Formula, Symmetry, System, Functional, Remark, Result
(0001)-oriented Fe6ScGe4 surface, R-3m, slab thickness = 19.6 Å, PET-OMat-S (machine-learned potential), not the ground state, surface energy 1.32 J/m²
AgBaF5, P-1, -, PBEsol, -, shear modulus (Hill average) 14.04 GPa; Young's modulus (Hill average) 35.17 GPa; Poisson's ratio (Hill average) 0.253; longitudinal speed of sound in a polycrystal 2.889 km/s; transverse speed of sound in a polycrystal 1.663 km/s
ZnPt4La, Cmmm, "aluminum substitutional on zinc, 1 of 6 replaced", r2SCAN+SOC, doubtful: it includes the strain energy of another functional's geometry, substitution energy -1.20 eV
Al4CuCo2Ru, R-3m, "neutral aluminum vacancy (next to 4 Co, 3 Cu and 1 Ru), 32-atom simulation cell, with respect to the elemental phases", PBEsol, -, formation energy 2.75 eV
CoPdAu2Sn4, C2/m, -, MACE-MPA-0 (machine-learned potential), -, volume 21.0 Å³ per atom
(010)-oriented Ga2Si2O7 surface, P21/c, slab thickness = 9.4 Å, r2SCAN+D3(BJ), -, calculated band gap 3.42 eV
Al2Ba3GeSi, Imm2, -, HSE06, -, density of states within about 0.2 eV of the Fermi level 0.308 states/eV per atom
(001)-oriented Ag6Au2Mn surface, C2/m, slab thickness = 12.1 Å, r2SCAN+rVV10, -, work function 4.33 eV
(110)-oriented InCu2Mg surface, Fm-3m, slab thickness = 4.4 Å, HSE06, doubtful: it includes the strain energy of another functional's geometry, surface energy 0.86 J/m²
InPtSr, P-62m, -, LDA, doubtful: it includes the strain energy of another functional's geometry, formation energy -0.77 eV per atom
SnAu2SrS4, I222, -, PET-MAD-S 1.6 (machine-learned potential), -, bulk modulus 28 GPa
In6RhPt7Sc2, Pm, -, r2SCAN, -, volume 17.5 Å³ per atom
(11-20)-oriented Ni3Pd3Co surface, R3m, slab thickness = 5.2 Å, PBEsol, -, magnetic moment 0.73 μB per atom
RuSc6Te2, P-62m, -, MS-B86bl, -, volume 22.4 Å³ per atom
Ni2Sn, P63/mmc, "(11-20) surface, 8.5 Å film", r2SCAN, -, density of states within about 0.2 eV of the Fermi level 0.714 states/eV per atom
PtRuCaSi2, I-4m2, "gallium substitutional on silicon, 1 of 10 replaced", r2SCAN, -, lattice constant a 4.111 Å; lattice constant c 10.06 Å; mean distance from the doped site to its 5 nearest neighbours 2.505 Å; change in volume per atom 0.936 %
Si7C, I-42m, "(100) surface, 12.9 Å film", r2SCAN, doubtful: the gap is so narrow that the bands may be crossed or inverted, calculated smallest direct gap 0.108 eV
BiScZrLa2Sb, Imm2, -, LDA, -, density of states within about 0.4 eV of the Fermi level 1.404 states/eV per atom
Sn2Se3, R-3m, "neutral Sn interstitial, 35-atom cell, Sn-rich", rSCAN, doubtful: it includes the strain energy of another functional's geometry, formation energy 1.29 eV
Cu16AgLi, C2/m, -, OFR2, doubtful: it includes the strain energy of another functional's geometry, formation energy 0.02 eV per atom
(100)-oriented Ni5CoRh4 surface, C2/m, slab thickness = 6.4 Å, r2SCAN, -, surface energy 2.31 J/m²
PbCuF6, P-1, "neutral lead vacancy, supercell size: 32 atoms", r2SCAN0, "doubtful: a missing or small moment may come from starting with too little spin, or none", net spin moment of the cell 4 μB; largest spin moment on one atom 1.288 μB
A15 Mo3Si, Pm-3n, "Hf substituting for Mo, 16.7% Hf", r2SCAN, -, lattice constant a 4.951 Å; mean distance from the doped site to its 14 nearest neighbours 2.884 Å; change in volume per atom 4.139 %
(101)-oriented Al3ZnCo2 surface, P4/mmm, slab thickness = 8.2 Å, r2SCAN, -, density of states within about 0.2 eV of the Fermi level 0.351 states/eV per atom; spin polarisation near the Fermi level 32.04 %; largest spin moment on one atom 1.370 μB